- BiPt8Ca3 (R3m): r²SCAN lightness in the CIE L*a*b* color space 79, CIELAB red-green coordinate a* 0.00, CIELAB b* (+ yellow, − blue) 1, colour coordinate C* (CIELAB) 1
- Au3Ca4 (R-3m): r²SCAN lightness in the CIE L*a*b* color space 87, CIELAB red-green coordinate a* -5, CIELAB b* (+ yellow, − blue) 31, colour coordinate C* (CIELAB) 32
- SnAgCu (F-43m): r²SCAN lightness in the CIE L*a*b* color space 83, CIELAB red-green coordinate a* 14, CIELAB b* (+ yellow, − blue) 16, colour coordinate C* (CIELAB) 21
- AgTiHf2 (P4/mmm): r²SCAN lightness in the CIE L*a*b* color space 84, CIELAB red-green coordinate a* 1, CIELAB b* (+ yellow, − blue) 7, colour coordinate C* (CIELAB) 7
- AgTeSe2 (P4/mmm): r2SCAN+rVV10 lightness in the CIE L*a*b* color space 95, CIELAB red-green coordinate a* -1, CIELAB b* (+ yellow, − blue) 4, colour coordinate C* (CIELAB) 5
- Rh3Ta4 (P6/mmm): r²SCAN lightness in the CIE L*a*b* color space 83, CIELAB red-green coordinate a* 0.00, CIELAB b* (+ yellow, − blue) 1, colour coordinate C* (CIELAB) 1
- Bi2SnIn3 (C2/c): r2SCAN+rVV10 lightness in the CIE L*a*b* color space 90, CIELAB red-green coordinate a* 0.00, CIELAB b* (+ yellow, − blue) -2, colour coordinate C* (CIELAB) 2
- YMgRhAu (F-43m): r²SCAN lightness in the CIE L*a*b* color space 78, CIELAB red-green coordinate a* 1, CIELAB b* (+ yellow, − blue) 9, colour coordinate C* (CIELAB) 9